Simulation summary

We ran LAK ΔSCF on r2SCAN geometries on an In atom (neighbours O at 2.01, 2.11, 2.16 and 2.30 Å; H at 1.75 Å; nearest metal Ga at 3.01 Å; 1.75 Å from the defect) at an O vacancy holding one H (charge -1; as H on metal; the missing O was bonded to 3 In and 1 Zn; nearest metals Zn at 1.6 Å, In at 2.0 Å, In at 2.3 Å, In at 2.5 Å and Ga at 3.6 Å) in amorphous InGaZnO4 (a-InGaZnO4) (remark: not checked against measurements; a learned potential made the glass; metals trap two of the electrons, and in HSE06 such forms are almost never as stable as charge +1; without the cell's charged background, about 0.2 eV higher per unit of positive charge) and found that its ΔEB(In 3d) with respect to the pristine-film In average is -0.29 eV.